At the DFT-PBEsol level, the band of the O-H stretch of hydrogen-bonded OH bonded to Si (one mode per cell) at the reacting site after the step O-HfBr3* + NH3 → O-HfBr2(NH2)* + HBr (earlier: HfBr4 binds at O-H and loses Br as HBr) on α-cristobalite SiO2(101) slab bearing 4.9 single silanols (≡Si-OH) per square nanometer of surface (cell covering 1.6 square nanometres) (remark: not checked against measurements; another conformer than in r2SCAN+rVV10; the product may have lower forms; rough, from few k-points) shows an IIR per cell (in-plane, x + y) of 2400 km/mol.